Formula  Symmetry  System  Theory  Remark  Result
gas-phase abstraction Cu(iPr-amd) + CH3 → Cu(CH3CH(CH2)NC(CH3)NCH(CH3)CH3) + CH4  -  iPr-amd: N,N'-diisopropylacetamidinate  transition-state theory with Eckart tunneling on r²SCAN-D4//ωB97X-D3(BJ)  not checked against measurements; the pair may be trapped as a complex  log10 of the rate constant in cm³ molecule⁻¹ s⁻¹ (100 °C, high-pressure limit) -12.9; log10 of the rate constant in cm³ molecule⁻¹ s⁻¹ (200 °C, high-pressure limit) -13.1; log10 of the rate constant in cm³ molecule⁻¹ s⁻¹ (300 °C, high-pressure limit) -13.2; log10 of the rate constant in cm³ molecule⁻¹ s⁻¹ (400 °C, high-pressure limit) -13.2
pristine MgO (100) facet  -  N atom (bonded to 2 C and Zr) of intact adsorbed Zr(NEtMe)4, at a coverage of 0.71/nm²  r²SCAN+rVV10  -  bond length N-C 1.45 Å; bond length N-Zr 2.12 Å; height above the adsorbate-free surface's top heavy atom 4.8 Å
W(110)/m-HfO<sub>2</sub>(010)/W(110) stack with 5.6 extra O atoms per nm²  -  Hf atom (bonded to 6 O at 2.01 to 2.30 Å and 1 N at 2.26 Å; bonded to the added N; 2.7 Å into the monoclinic HfO2(010) from the electrode's outer plane) at interstitial N (1.7 Å into the monoclinic HfO2(010) from the electrode's outer plane) in a stack  LAK ΔSCF on r²SCAN geometries  atoms' shifts narrowly missed their lab check; one small model of the interface; atoms move off their sites; without the defect, a final state screened by an electron from the metal, up to 1 eV under the poorly screened one; a final state screened by an electron from the metal, up to 1 eV under the poorly screened one; the frozen core made Hf's shifts 21% too large in test molecules  core-level Hf 4f binding-energy shift (relative to the same atom without the defect) -0.15 eV
gaseous ReH2⁺  -  quintet, cation of: rhenium dihydride  r²SCAN-D4//ωB97X-D3(BJ)  -  electronic energy of the septet relative to the quintet 0.43 eV
polar orthorhombic ZrO<sub>2</sub> (space group 29) with a cation-site Si fraction of 6.25%  -  film orientation (001), biaxial strain -1%, one Zr<sub>30</sub>Si<sub>2</sub>O<sub>64</sub> SQS, switching path: uniform, via tetragonal  r²SCAN+rVV10  -  volume per cation site (at the transition state) 33.44 Å³; calculated band gap (at the transition state) 4.51 eV
Zr<sub>5</sub>AgPb<sub>3</sub>  P6<sub>3</sub>/mcm, no. 193  r²SCAN geometry  PBEsol + Boltzmann transport with a constant relaxation time  the same calculation in r2SCAN missed its lab check on Hall coefficients for a constant mean free path; the mean Hall coefficient's sign depends on the scattering that is assumed; so anisotropic that a polycrystal's value can lie far from the mean  ordinary weak-field Hall coefficient at 295 K (negative if electron-like) (field along a) -4.60 ×10⁻¹⁰ m³/C; ordinary weak-field Hall coefficient at 295 K (negative if electron-like) (field along c) 10.4 ×10⁻¹⁰ m³/C; ordinary weak-field Hall coefficient at 295 K (negative if electron-like) (averaged over directions) 0.386 ×10⁻¹⁰ m³/C
α-quartz SiO<sub>2</sub>  P3<sub>2</sub>21, no. 154  Ge<sub>Si</sub>, charge -1, spin 1/2, about C1 symmetry, nucleus: Si with 4 O at 1.60 to 1.64 Å, 2.97 Å from the atom with the most spin  DD-PBE0 on HSE06 geometries  a lower, rearranged state exists; the isotropic part lacks core polarization  isotropic ²⁹Si hyperfine coupling a 13.3 MHz; axial ²⁹Si hyperfine coupling b (A∥ = a + 2b) -0.50 MHz
unsupported (011) nanosheet comprising 8 cationic layers of orthorhombic Pca21-ZrO<sub>2</sub>  -  unpassivated film, in-plane lattice biaxially strained by +1.5%, c is the polar axis, surface names follow its pre-relaxation polarization  r²SCAN+rVV10  not checked against measurements; the film left that phase as it relaxed, and what it became depends on the search  mean cation Bader charge in cation layer 7 (counted from the polarization's positive face) 2.64 e; mean cation Bader charge in cation layer 8 (counted from the polarization's positive face) 2.62 e
cleavage of the Si–O bond in Si(CH<sub>3</sub>)<sub>3</sub>-OH, a molecular model of low-k organosilicate glass, by aqueous HF  -  direct mechanism with no adduct intermediate, 3 additional explicit waters, etchant concentration 1 mol/L  ωB97M-V/SMD//B3LYP-D4  this method missed its lab check; the change with temperature is unreliable  Gibbs energy barrier at 80 °C (largest rise from the reactants or any minimum reached first) 105.5 kJ/mol; log10 of the Eyring rate per bond in s⁻¹ (80 °C, 1 mol/L of etchant) -2.7
amorphous GaZnO_x (Ga/Zn = 1/5)  -  Zn atom (with a share of the trapped electrons; neighbours O at 1.95, 2.08 and 2.09 Å; nearest metal Zn at 2.49 Å; 1.3 Å from the defect) at an O vacancy (charge 0; the missing O was bonded to 1 Ga and 3 Zn; nearest metals Zn at 1.3 Å, Zn at 1.6 Å, Zn at 1.8 Å, Ga at 2.3 Å and Zn at 3.3 Å)  r2SCAN meta-GGA  a learned potential made the glass  gain of s electrons in the atom's sphere (relative to the same atom without the defect) 0.06
gaseous Zn(OMe)2  -  -  PBE0-D3(BJ)  -  dipole moment 1.25 D; HOMO energy -7.48 eV; calculated HOMO-LUMO gap 6.46 eV; zero-point energy 217.2 kJ/mol; standard entropy at 298 K 368 J/(mol K); harmonic wavenumber of the strongest infrared band 1131 cm-1
Si  -  (O<sub>i</sub>–H<sub>i</sub>) defect complex, charge 0, spin 1/2, about Cs symmetry, nucleus: Si with 1 H at 1.72 Å and 3 Si at 2.32 Å, with the most spin  HSE06 hybrid DFT  this charge is never the stable one; probably depends on the cell's size; the isotropic part lacks core polarization  isotropic ²⁹Si hyperfine coupling a -74.1 MHz; axial ²⁹Si hyperfine coupling b (A∥ = a + 2b) -25.8 MHz